MgHgTe2 (P3m1)
functional: r2SCAN+rVV10
rms displacement along one axis at 298 K (Mg): 0.152 Å
rms displacement along one axis at 298 K (Hg): 0.196 Å
rms displacement along one axis at 298 K (Te): 0.145 Å

CsIO3 (Pmn21)
functional: DFT (r2SCAN)
rms displacement along one axis at 298 K (Cs): 0.138 Å
rms displacement along one axis at 298 K (I): 0.109 Å
rms displacement along one axis at 298 K (O): 0.154 Å

K2PdSe2 (Immm)
functional: r2SCAN+rVV10
rms displacement along one axis at 298 K (K): 0.140 Å
rms displacement along one axis at 298 K (Pd): 0.099 Å
rms displacement along one axis at 298 K (Se): 0.112 Å

titanium vanadium fluoride (TiVF6) (R-3)
functional: r2SCAN+U
rms displacement along one axis at 298 K (Ti): 0.082 Å
rms displacement along one axis at 298 K (V): 0.084 Å
rms displacement along one axis at 298 K (F): 0.124 Å

calcium zinc nitride (Ca2ZnN2) (I4/mmm)
functional: DFT (r2SCAN)
rms displacement along one axis at 298 K (Ca): 0.079 Å
rms displacement along one axis at 298 K (Zn): 0.085 Å
rms displacement along one axis at 298 K (N): 0.085 Å

ordered Mg0.25Cd0.75Te (P-43m)
functional: r2SCAN+rVV10
rms displacement along one axis at 298 K (Mg): 0.145 Å
rms displacement along one axis at 298 K (Cd): 0.154 Å
rms displacement along one axis at 298 K (Te): 0.132 Å

Zn2SnGeN4 (Pmn21)
functional: DFT (r2SCAN)
rms displacement along one axis at 298 K (Zn): 0.072 Å
rms displacement along one axis at 298 K (Sn): 0.061 Å
rms displacement along one axis at 298 K (Ge): 0.057 Å
rms displacement along one axis at 298 K (N): 0.068 Å

gallium tantalum oxide (GaTaO4) (Pnc2)
functional: DFT (r2SCAN)
rms displacement along one axis at 298 K (Ga): 0.066 Å
rms displacement along one axis at 298 K (Ta): 0.056 Å
rms displacement along one axis at 298 K (O): 0.071 Å

vanadium oxide (VO2) (C2/c)
functional: r2SCAN+U
rms displacement along one axis at 298 K (V): 0.065 Å
rms displacement along one axis at 298 K (O): 0.083 Å

ordered Hf0.5Ti0.5S2 (C2/m)
functional: r2SCAN+rVV10
rms displacement along one axis at 298 K (Hf): 0.094 Å
rms displacement along one axis at 298 K (Ti): 0.123 Å
rms displacement along one axis at 298 K (S): 0.087 Å

lanthanum palladium oxide (La2PdO4) (P4/ncc)
functional: DFT (r2SCAN)
rms displacement along one axis at 298 K (La): 0.079 Å
rms displacement along one axis at 298 K (Pd): 0.079 Å
rms displacement along one axis at 298 K (O): 0.092 Å

yttrium molybdenum nitride (YMoN3) (Ama2)
functional: DFT (r2SCAN)
rms displacement along one axis at 298 K (Y): 0.083 Å
rms displacement along one axis at 298 K (Mo): 0.058 Å
rms displacement along one axis at 298 K (N): 0.085 Å

Ba4B2ON4 (Cmce)
functional: DFT (r2SCAN)
rms displacement along one axis at 298 K (Ba): 0.107 Å
rms displacement along one axis at 298 K (B): 0.104 Å
rms displacement along one axis at 298 K (O): 0.112 Å
rms displacement along one axis at 298 K (N): 0.136 Å

B11 TiAg (P4/nmm)
functional: DFT (r2SCAN)
rms displacement along one axis at 298 K (Ti): 0.072 Å
rms displacement along one axis at 298 K (Ag): 0.088 Å

Rb2PdI2Br4 (I4/mmm)
functional: r2SCAN+rVV10
rms displacement along one axis at 298 K (Rb): 0.222 Å
rms displacement along one axis at 298 K (Pd): 0.140 Å
rms displacement along one axis at 298 K (I): 0.170 Å
rms displacement along one axis at 298 K (Br): 0.184 Å

rhombohedral CoZrF6
functional: r2SCAN+U
rms displacement along one axis at 298 K (Co): 0.093 Å
rms displacement along one axis at 298 K (Zr): 0.089 Å
rms displacement along one axis at 298 K (F): 0.137 Å

magnesium indium phosphide (MgIn2P2) (P63/mmc)
functional: DFT (r2SCAN)
rms displacement along one axis at 298 K (Mg): 0.125 Å
rms displacement along one axis at 298 K (In): 0.106 Å
rms displacement along one axis at 298 K (P): 0.104 Å

intermetallic LaZnSn (P63/mmc)
functional: DFT (r2SCAN)
rms displacement along one axis at 298 K (La): 0.085 Å
rms displacement along one axis at 298 K (Zn): 0.108 Å
rms displacement along one axis at 298 K (Sn): 0.085 Å

barium strontium indium arsenide (Ba2SrIn2As4) (C2/m)
functional: r2SCAN+rVV10
rms displacement along one axis at 298 K (Ba): 0.115 Å
rms displacement along one axis at 298 K (Sr): 0.105 Å
rms displacement along one axis at 298 K (In): 0.105 Å
rms displacement along one axis at 298 K (As): 0.104 Å

intermetallic La3Pt3Bi4 (I-43d)
functional: r2SCAN+rVV10
rms displacement along one axis at 298 K (La): 0.097 Å
rms displacement along one axis at 298 K (Pt): 0.107 Å
rms displacement along one axis at 298 K (Bi): 0.096 Å

BaCdAs2O7 (P-1)
functional: DFT (r2SCAN)
rms displacement along one axis at 298 K (Ba): 0.100 Å
rms displacement along one axis at 298 K (Cd): 0.105 Å
rms displacement along one axis at 298 K (As): 0.084 Å
rms displacement along one axis at 298 K (O): 0.109 Å

MnTi2O5 (C2/c)
functional: r2SCAN+U
rms displacement along one axis at 298 K (Mn): 0.080 Å
rms displacement along one axis at 298 K (Ti): 0.067 Å
rms displacement along one axis at 298 K (O): 0.077 Å

Cs2SeBr4Cl2 (I4/mmm)
functional: r2SCAN+rVV10
rms displacement along one axis at 298 K (Cs): 0.164 Å
rms displacement along one axis at 298 K (Se): 0.132 Å
rms displacement along one axis at 298 K (Br): 0.157 Å
rms displacement along one axis at 298 K (Cl): 0.166 Å

zinc titanium nitride (ZnTiN2) (I-42d)
functional: DFT (r2SCAN)
rms displacement along one axis at 298 K (Zn): 0.079 Å
rms displacement along one axis at 298 K (Ti): 0.064 Å
rms displacement along one axis at 298 K (N): 0.075 Å

Hf5Si3 (P63/mcm)
functional: DFT (r2SCAN)
rms displacement along one axis at 298 K (Hf): 0.061 Å
rms displacement along one axis at 298 K (Si): 0.069 Å

Ba3In(BO3)3 (R-3)
functional: DFT (r2SCAN)
rms displacement along one axis at 298 K (Ba): 0.085 Å
rms displacement along one axis at 298 K (In): 0.072 Å
rms displacement along one axis at 298 K (B): 0.080 Å
rms displacement along one axis at 298 K (O): 0.095 Å

BP3N6 (P21/c)
functional: DFT (r2SCAN)
rms displacement along one axis at 298 K (B): 0.056 Å
rms displacement along one axis at 298 K (P): 0.049 Å
rms displacement along one axis at 298 K (N): 0.062 Å

ordered AgIn0.5Ga0.5Te2 (I-42m)
functional: r2SCAN+rVV10
rms displacement along one axis at 298 K (Ag): 0.185 Å
rms displacement along one axis at 298 K (In): 0.133 Å
rms displacement along one axis at 298 K (Ga): 0.125 Å
rms displacement along one axis at 298 K (Te): 0.134 Å

2H-NbS2 (P63/mmc)
functional: r2SCAN+rVV10
rms displacement along one axis at 298 K (Nb): 0.078 Å
rms displacement along one axis at 298 K (S): 0.085 Å

BaLaCuO2(BO3) (P4bm)
functional: DFT (r2SCAN)
rms displacement along one axis at 298 K (Ba): 0.086 Å
rms displacement along one axis at 298 K (La): 0.067 Å
rms displacement along one axis at 298 K (Cu): 0.071 Å
rms displacement along one axis at 298 K (B): 0.076 Å
rms displacement along one axis at 298 K (O): 0.098 Å

Na2Zn(PO4)(OH) (P21/c)
functional: DFT (r2SCAN)
rms displacement along one axis at 298 K (Na): 0.133 Å
rms displacement along one axis at 298 K (Zn): 0.100 Å
rms displacement along one axis at 298 K (H): 0.156 Å
rms displacement along one axis at 298 K (P): 0.089 Å
rms displacement along one axis at 298 K (O): 0.121 Å

AuCu3-type ScIn3
functional: DFT (r2SCAN)
rms displacement along one axis at 298 K (Sc): 0.104 Å
rms displacement along one axis at 298 K (In): 0.104 Å